Simulation summary

| Crystal | Space group | Case | Theory | Result |
|---|---|---|---|---|
| RbZnSbI6 | P312 | - | MACE-MPA-0 (machine-learned potential) | volume per atom 47.7 Å^3/atom |
| SnCdCuAgSeS3 | P1 | (010) in-plane biaxial strain of -1.5% | r²SCAN | length of lattice vector a 5.554 angstrom; lattice constant b 5.751 angstrom; unit-cell edge length c 7.005 angstrom; density 5.144 g cm⁻³; average nearest-neighbor distance 2.393 angstrom; minimum first-shell coordination distance d_min of Sn 2.436 angstrom |
| Po3TeSe8 | P2/m | - | vdW-DF2 | heat of formation -0.04 eV atom⁻¹ |
| Pb4SnS4Se | R-3m | +2% biaxial strain in the (0001) plane | r²SCAN | lowest Γ-point phonon frequency excluding acoustic modes (imaginary reported as negative) -70.71 1/cm |